Simulation summary

TiNiB in Cmcm, compare: mixture by PBE → PBE band gap 0.00 eV
full-Heusler BiPd₂Dy, compare: mixture by PBE (remark: 4f levels left out) → PBE band gap 0.00 eV
monoclinic LaB₃O₆ in No. 15, compare: structure by PBE → PBE band gap 4.57 eV
tetragonal PdHf₂H₂ in No. 139, compare: mixture by PBE → PBE band gap 0.00 eV
cubic Ni₃Hf₃Sb₄ in No. 220, compare: mixture by PBE → PBE band gap 0.57 eV